Computed values

compound, case, functional, remark, "log10(rate/s⁻¹) per free site from the gas at 1 Torr, 100 °C", "log10(rate/s⁻¹) per free site from the gas at 1 Torr, 200 °C", "log10(rate/s⁻¹) per free site from the gas at 1 Torr, 300 °C", "log10(rate/s⁻¹) per free site from the gas at 1 Torr, 400 °C"
"hydroxylated (101) surface of α-cristobalite SiO2, 4.9 OH nm⁻², all single silanols", "reaction O-SiH(NMe2)2* + H2O2 → O-Si(NMe2)2(OH)* + H2O (oxidant's insertion; following O-H* + SiH(NMe2)3 → O-SiH(NMe2)2* + HNMe2; the grafted Si is bonded to one O of the surface), surface cell area 1.63 nm²", transition-state theory on RPBE//r2SCAN+rVV10, not checked against measurements, -5.1, -3.7, -2.7, -2.0